Computed values

| Compound | Symmetry | Method | Result |
|---|---|---|---|
| monoclinic MgSeO3·2H2O | P21/c | r2SCAN meta-GGA | n-type DOS effective mass 2.4 m₀; electron effective density of states (Nc) at room temperature 9.4e+19 cm⁻³; energy offset of the second conduction band from the first 0.04 eV; hole effective mass 7.4 m₀; density-of-states mass md* for holes 6.2 m₀; valence band effective density of states Nv at room temperature 3.9e+20 cm⁻³ |
| tetragonal Cs4RbBr5 | I4/mmm | r2SCAN+rVV10 | electron band mass 0.39 m₀ |